| Crystal | Symmetry | Method | Result |
|---|---|---|---|
| monoclinic C3H5N4NaO6 | P2_1/c | r2SCAN+rVV10 | modulus of elasticity in shear 9.0 GPa; E 23.6 GPa; Poisson's ratio σ 0.31; mass density 1.94 g/cm^3; bulk modulus 20.0 GPa; AU 1.3 |
| 1T-niobium ditelluride | - | r2SCAN+rVV10 | average Bader charge of Nb 1.22 e; average Bader charge of Te -0.61 e |
| triclinic C12H16O7 | P-1 | DFT-HSE06 | computed direct gap Eg^dir 5.15 eV; computed fundamental gap including spin–orbit effects 5.12 eV |
| triclinic CaFeLaO6V | P1 | r2SCAN+U | magnetization M 0.00 μ_B/atom |
| cubic CoCuIrSi | F-43m | DFT-r2SCAN | volume dependence of the magnetic moment, ∂ln m/∂ln V 1.99; bulk modulus 228 GPa |
| monoclinic Pu2S6Tl3Zr | C2/m | r2SCAN+rVV10 | Tl 6s contribution to N(EF) in states per eV per Tl atom 0.003; Tl 6p contribution to N(EF) in states per eV per Tl atom 0.051; Pu 6d contribution to N(EF) in states per eV per Pu atom 0.18; Pu 5f contribution to N(EF) in states per eV per Pu atom 1.79; Zr 4d contribution to N(EF) in states per eV per Zr atom 0.79; S 3p contribution to N(EF) in states per eV per S atom 0.037 |
| Cu2MnTe2 | F-43m | DFT-HSE06 | computed bandgap energy 1.52 eV |
| orthorhombic HfLi2Rb2Te4 | C222 | r2SCAN+rVV10 shifted to the HSE06 gap | computed E_onset − Eg 0.53 eV; optical absorption edge at 10 μm⁻¹ (direct transitions only) 3.21 eV; direct optical absorption coefficient α at λ = 589 nm 0.00 per μm; theoretical maximum power conversion efficiency of a 0.5 μm thick solar cell from direct absorption 7.1 % |
| tetragonal Br2Cs2F2Hg | I4/mmm | r2SCAN+rVV10 | energy separation between the two highest valence bands 0.51 eV |
| trigonal Cl6HgRbRh | P312 | DFT-HSE06 | computed direct gap Eg^dir 3.62 eV; computed fundamental gap including spin–orbit effects 3.57 eV; computed SOC-corrected minimum direct gap 3.59 eV |
| orthorhombic As2AuNd | Pnma | DFT-r2SCAN | interband ε2 averaged over 800–2500 nm 16 |
| orthorhombic PdSbSnSr | Cmcm | r2SCAN+rVV10 | average QTAIM atomic volume of Sr 20.2 Å3; average QTAIM atomic volume of Pd 24.2 Å3; average QTAIM atomic volume of Sn 24.4 Å3; average QTAIM atomic volume of Sb 35.5 Å3 |
| RbLiUBr5 | C2/c | r2SCAN+U | energy separation between the spin-up and spin-down valence band maxima 2.39 eV; energy of the other spin channel's band edge above the conduction band minimum 0.52 eV |
| Cd3Sc2Ge3O12 | Ia-3d | DFT-r2SCAN | germanium electric field gradient (Vzz) -4.59 ×10²¹ V/m²; asymmetry parameter of the electric field gradient at Ge 0.00; absolute value of the nuclear quadrupole coupling constant of germanium 21.8 MHz; highest nuclear quadrupole resonance frequency of germanium 3.63 MHz; oxygen electric field gradient (Vzz) 8.44 ×10²¹ V/m²; asymmetry parameter of the electric field gradient at O 0.14 |
| Mn3VBr8 | R-3m | r2SCAN+U+rVV10 | electron effective mass in the ab plane 1.7 m₀ |
| CsLiTiCl6 | P312 | r2SCAN+rVV10 | energy separation between the two highest valence bands 0.00 eV |